Calculated properties

r2SCAN+rVV10 with PBEsol's Born charges and ε∞ predicts that rutile TiO2 with 1 Mg for Ti and 1 O vacancy in 8 formula units (lowest arrangement found, (101) film clamped to the lattice of RuO2, space group P1, the ideal rutile cell's axes, single domain at 0 K and fixed strain) (remark: this method missed its lab check; for one orientation of the dopants; undoped rutile TiO2 comes out much too soft) has a lowest principal static permittivity of 56.3, a middle principal static permittivity of 64.2 and a highest principal static permittivity of 84.5.

HSE06 gives F on O's site next to a vacancy of La in hexagonal La2O3 (P-3m1) (in its lowest form at each charge) (remark: not checked against measurements) a transition level above valence band (-2/-3) of 5.24 eV.

LAK + Landauer transport gives H at the Σ11 [1-10] symmetric tilt grain boundary with (113) boundary plane in fcc Al (interstitial, 1.08 solute atoms/nm²) (remark: the same calculation in r2SCAN missed its lab check on pure metals' clean boundaries; may not be converged) a specific resistance added to the clean boundary's of 0.011 fΩ m², a specific resistance of 0.372 fΩ m², a mean electron reflection probability of 34.4 % and a Landauer conductance per area of 0.9244 ×10¹⁵ S/m².

r²SCAN predicts that Pt on W's site in WSi2 (I4/mmm) (remark: not checked against measurements) has a formation energy relative to that of Pt's most stable site (extreme W-rich limit, where a native defect costs no energy) of 4.01 eV, a formation energy relative to that of Pt's most stable site (extreme Si-rich limit, where a native defect costs no energy) of 0.00 eV and a formation energy relative to that of Pt's most stable site (chemical potentials midway between their two extremes) of 0.00 eV.

rev-vdW-DF2 predicts that the reaction C2H4* + O* → CH2CH* + OH* on Ru(10-15) (remark: not checked against measurements) has a reaction energy (each species adsorbed separately) of 0.32 eV.

r2SCAN+rVV10 gives a surface Si atom (bonded to 3 O, and to O of the adsorbate; 1.2 Å below the adsorbate-free surface's top heavy atom) beside reacted Hf(OMe)4 (split into C3H9HfO3 (on O and Si) and CH3O (on Si)) on dried amorphous SiO2, with strained, exposed Si and 1.4 free OH per nm² (coverage 0.69 per nm²) (remark: one small patch, and a learned potential made the glass; the surface is metastable, as it has a lower form; other products may be lower) a shortest bond length Si-O of 1.58 Å, a longest bond length Si-O of 1.64 Å and a bond length Si-O (to the adsorbate) of 1.63 Å.

r2SCAN-D4//ωB97X-D3(BJ) predicts that dissociative electron attachment to gas-phase Ga(CF3) giving Ga⁻ + CF3 (remark: not checked against measurements; an atom's spin-orbit lowering may be too small) has a thermochemical threshold energy at 0 K of 2.16 eV.

r²SCAN predicts that an In atom (neighbours O at 2.05, 2.14, 2.14, 2.15, 2.44 and 2.54 Å; nearest metal Ga at 2.94 Å; 4.66 Å from the defect) at an O vacancy (charge +1; the missing O was bonded to 3 Ga; nearest metals Ga at 1.8 Å, Ga at 2.2 Å, Ga at 2.2 Å, Ga at 2.7 Å and Ga at 3.4 Å) in amorphous In-Ga oxide (In:Ga = 1:5) (remark: a learned potential made the glass; this form is never the stable one in HSE06) has a net s spin on the atom (in its PAW sphere) of 0.005 electrons, a net p spin on the atom (in its PAW sphere) of 0.003 electrons and a net d spin on the atom (in its PAW sphere) of 0.002 electrons.

r²SCAN predicts that a near-interface As dangling-bond trap with Al, Ga and In back bonds (one of each) for Al2O3 on As-terminated In0.5Ga0.5As(001) (1.0 Å into the In0.5Ga0.5As from interface 2, the lower As-terminated (001) face of In0.5Ga0.5As against Al2O3, total charge 0, reaction: As-H + HF → As-F + H2) (remark: one path at one site in one model; an end point may not be fully relaxed; more than one step, with one saddle converged; not checked against measurements) has an energy of the transition state relative to the neutral passivated site alone and HF in the gas of 0.86 eV.

PBEsol predicts that wurtzite-structure Al0.67Sc0.33N containing 8.33 at.% magnesium and 8.33 at.% silicon relative to total cations (zero stress, single Al24Sc16Si4Mg4N48 SQS, monodomain state) (remark: not checked against measurements) has an elastic constant C11 of 282 GPa, an elastic constant C12 of 143 GPa, an elastic constant C13 of 129 GPa, an elastic constant C33 of 166 GPa and an elastic constant C44 of 93 GPa.

r²SCAN gives tetragonal (P42/nmc) Hf0.5Zr0.5O2 with Sc on 12.5% of the cation sites and compensating vacancies on 3.12% of the O sites (clamped to the polar phase's (001) plane at 0% biaxial strain, in its own lowest orientation, one quasi-random Hf14Zr14Sc4O62 cell) (remark: not checked against measurements; the tetragonal cell is distorted, and is tetragonal only on average) a shortest edge of the pseudocubic cell of 5.054 Å, a middle edge of the pseudocubic cell of 5.112 Å and a longest edge of the pseudocubic cell of 5.235 Å.

r2SCAN+rVV10 predicts that Mo on In's site in zinc-blende InSb (F-43m) has a Bader charge of the Mo atom (defect charge +1) of 0.62 e.

RPBE predicts that the Al atom adsorbed on Al–Sc-terminated L12-Al3Sc(100) (most stable bulk-truncated termination) (remark: not checked against measurements) has an effective formation energy (against the bulk, stoichiometric crystal at 300 °C) of 1.13 eV.

harmonic transition-state theory on r2SCAN+rVV10//rev-vdW-DF2 predicts that the decomposition of adsorbed MoOCl4 to adsorbed MoOCl3 and adsorbed Cl on the silicon-terminated (10-11) face of hexagonal MoSi2 (remark: the same calculation in rev-vdW-DF2 missed its lab check on barriers; it probably has a faster way to split) has a log10 of the forward rate constant in s⁻¹ (200 °C) of 11.2, a log10 of the forward rate constant in s⁻¹ (300 °C) of 11.5, a log10 of the forward rate constant in s⁻¹ (400 °C) of 11.7, a log10 of the backward rate constant in s⁻¹ (300 °C, per site at unit coverages) of 5.2 and a log10 of the reaction probability per collision from the gas (300 °C) of 0.0.

r²SCAN predicts that an O atom (bonded to 1 In and 3 Zn; 3.33 Å from the defect) at an O vacancy (charge 0; the missing O was bonded to 3 In and 1 Zn; nearest metals Zn at 1.8 Å, In at 2.0 Å, In at 2.5 Å, In at 2.7 Å and Zn at 2.8 Å) in amorphous In-Zn oxide (In:Zn = 1:1) (remark: not checked against measurements; a learned potential made the glass; with the core hole its sign may differ) has an initial-state O 1s binding-energy shift (relative to its element's mean in the defect-free film) of -0.17 eV and an initial-state O 1s binding-energy shift (relative to the same atom without the defect) of 0.07 eV.

HSE06 + transition-state theory with r2SCAN prefactors predicts that H interstitial in amorphous In-Ga-Zn-O (In:Ga:Zn = 10:1:1) (177-atom supercell, sample 3) (remark: a learned potential made the glass; the activation energy is too high, to judge by measurements) has a log10 of the defect's diffusivity in cm²/s (charge +1, at 100 °C) of -18.0, a log10 of the defect's diffusivity in cm²/s (charge +1, at 200 °C) of -14.4, a log10 of the defect's diffusivity in cm²/s (charge +1, at 300 °C) of -12.1 and a log10 of the defect's diffusivity in cm²/s (charge +1, at 400 °C) of -10.5.